Simulation summary

Calculations on Si(OEt)4 adsorbed on α-cristobalite SiO2(101) with 2.4 OSiMe3 and 2.4 OH per nm² (coverage 0.61 per nm², intact) with ωB97M-V//r2SCAN+rVV10 (remark: not checked against measurements; one of several forms of this termination) yield an adsorption energy (negative if bound) of -1.04 eV.